{"compound": "InAl3Sb4", "space_group": "P-43m", "method": "r²SCAN", "remark": "without LO-TO splitting", "top zone-centre optical mode [cm^-1]": 325}
{"compound": "Ra2SeF2", "space_group": "I4/mmm, no. 139", "method": "PBEsol+D4+SOC", "remark": "without LO-TO splitting", "top zone-centre optical mode [cm^-1]": 261}